{"compound": "Mg26ZnO27", "space_group": "Fm-3m", "system": "(100) face", "method": "r²SCAN", "specific surface energy [J m-2]": 1.1}
{"compound": "Ca2MgIr2", "space_group": "Immm", "system": "(001) face", "method": "r²SCAN", "specific surface energy [J m-2]": 0.9}
{"compound": "LiSc2Ru", "space_group": "Fm-3m", "system": "(331) surface", "method": "r²SCAN", "specific surface energy [J m-2]": 1.4}
{"compound": "ScAuGe", "space_group": "P63mc", "system": "(11-23) face", "method": "r²SCAN", "specific surface energy [J m-2]": 1.4}
{"compound": "ZrIn3", "space_group": "I4/mmm", "system": "(110) surface", "method": "r2SCAN+rVV10", "specific surface energy [J m-2]": 1.3}
{"compound": "ScAu4", "space_group": "I4/m", "system": "(231) surface", "method": "r²SCAN", "specific surface energy [J m-2]": 1.2}
{"compound": "LaOs4B4", "space_group": "P42/n", "system": "(100) face", "method": "r2SCAN+rVV10", "specific surface energy [J m-2]": 2.8}
{"compound": "La3TlO", "space_group": "Pm-3m", "system": "(100) face", "method": "r2SCAN+rVV10", "specific surface energy [J m-2]": 1.1}
{"compound": "Sc2Au", "space_group": "Pnma", "system": "(210) surface", "method": "r²SCAN", "specific surface energy [J m-2]": 1.5}
{"compound": "Sr2AuO2I", "space_group": "R-3m", "system": "(0001) face", "method": "r2SCAN+rVV10", "specific surface energy [J m-2]": 0.5}
{"compound": "LaRhIn2", "space_group": "Cmcm", "system": "(111) face", "method": "r2SCAN+rVV10", "specific surface energy [J m-2]": 1.3}
{"compound": "YMg2Ge2", "space_group": "P4/mmm", "system": "(113) surface", "method": "r²SCAN", "specific surface energy [J m-2]": 1.0}